{"compound": "4H-carborundum", "space_group": "#186", "system": "Mn substitutional on Si (Mn_Si), 4H polytype, charge 0, spin 3/2, on the hexagonal site of Si, about C3v symmetry, nucleus: C with 3 Si at 1.87 to 1.89 Å and 1 Mn at 1.97 Å, 1.97 Å from the atom with the most spin, mean of 3 alike", "method": "r²SCAN on HSE06 geometries", "remark": "may be spin-contaminated; in a test radical the isotropic part was over 25% off the all-electron value", "isotropic HFCC for ¹³C [MHz]": -15.9, "dipolar ¹³C hyperfine coupling constant T (A∥ = a_iso + 2T) [MHz]": -2.93}